argutite (GeO2), C at the O position, q = -1, 1 unpaired spin | PBEsol | on-site force constant of C along the softest direction: 6.3 eV/Å² | on-site force constant of C along the intermediate principal axis: 26.6 eV/Å² | on-site force constant of C along the stiffest direction: 40.3 eV/Å²